First-principles data

IrF4 (space group Fdd2, orthorhombic) by r2SCAN and HSE06 -> largest thickness-shear coupling k² 3.3 %, maximum effective transverse piezoelectric coefficient e31,f 0.12 C/m2, maximum thin-film energy harvesting figure of merit 0.4 GPa
HfS2 (space group R-3m), at 300 K by r2SCAN+rVV10 -> median free path of the heat carriers 62 nm, thermal-conductivity-weighted median phonon group velocity 2.9 km/s, median lifetime of the phonons responsible for heat conduction 19 ps
Mn2ScTaO6 (space group P21/c, monoclinic) by r2SCAN+U (remark: has imaginary modes; without LO-TO splitting) -> highest phonon wavenumber at q = 0 (without LO–TO splitting) 789 cm-1
AgMnV2O7 (space group C2, monoclinic) by r2SCAN+U and HSE06 -> elastic constant C46 3.2 GPa
Pb2O3 (space group Cmcm, orthorhombic) by r2SCAN + spin-orbit coupling (remark: The undoped crystal's own electrons and holes change the coefficient by 10 μV/K or more up to 10¹⁸ per cm³ at 900 K, and the second set's often at heavier doping and lower temperature too. Those values hang on the gap, and on giving electrons and holes the same relaxation time. r2SCAN usually makes a gap too narrow. HSE06 gives these bands a gap of 1.86 eV) -> σ/τ at zero doping and T = 900 K 0.0043 ×10¹⁸ per Ω m s
ordered Hf0.5Zr0.5SiO4 (space group I-4m2, tetragonal), absolute temperature 600 K by r2SCAN meta-GGA -> phonon frequency below which 50% of the heat is carried 89 cm-1, phonon frequency below which 90% of the heat is carried 334 cm-1
Ba2Si5N8 (space group Pmn21, orthorhombic) by r2SCAN meta-GGA -> square root of the a-axis mean-square displacement of Ba at 298 K 0.072 Å, rms displacement of Ba along the b axis at 298 K 0.073 Å, root-mean-square displacement of barium along the c axis at 298 K 0.076 Å, square root of the a-axis mean-square displacement of Si at 298 K 0.052 Å, rms displacement of Si along the b axis at 298 K 0.053 Å, root-mean-square displacement of silicon along the c axis at 298 K 0.053 Å
Y(CN2)F (space group P21/m, monoclinic) by r2SCAN meta-GGA -> average second-order on-site IFC of Y atoms 206 N/m, average second-order on-site IFC of C atoms 904 N/m, average second-order on-site IFC of N atoms 519 N/m, average second-order on-site IFC of F atoms 108 N/m
Sb2S3 (space group C2/m, monoclinic), absolute temperature 300 K by r2SCAN+rVV10 -> cutoff frequency for 50% of the phonon heat transport in 100 nm grains 44 cm-1, cutoff frequency for 90% of the phonon heat transport in 100 nm grains 117 cm-1
LaCu2ScO2Se2 (space group P4mm, tetragonal) by r2SCAN meta-GGA -> formation energy from the elements -2.08 eV atom⁻¹
Zr3O3N2 (space group Cm, monoclinic), holes in the valence band by HSE06 + spin-orbit coupling -> thermopower at 600 K for a doping level of 1e+18 cm⁻³ 734 uV/K, thermopower at 600 K for a doping level of 1e+19 cm⁻³ 536 uV/K, thermopower at 600 K for a doping level of 1e+20 cm⁻³ 337 uV/K, thermopower at 600 K for a doping level of 1e+21 cm⁻³ 136 uV/K
NaScGe2O6 pyroxene by r2SCAN meta-GGA -> Fröhlich polaron constant α of conduction electrons 2.01, binding energy of the electron polaron 144 meV, electron polaron effective mass 0.72 m₀, effective LO phonon energy ħω_LO 70 meV